{"formula": "clean Rh(111)", "case": "surface Rh atom (bonded to 9 Rh, and to O of the adsorbate; 0.1 Å above the adsorbate-free surface's top heavy atom) beside intact adsorbed EtCOOH, surface coverage 1.01 nm⁻²", "xc": "RPBE ΔSCF on r²SCAN+rVV10 geometries", "remark": "its lab check passed, but had no case like this", "core-level Rh 3d5/2 binding energy (from the Fermi level, calibrated to one measured line) [eV]": 307.07, "core-level Rh 3d5/2 binding-energy shift (relative to the substrate's own line) [eV]": -0.15}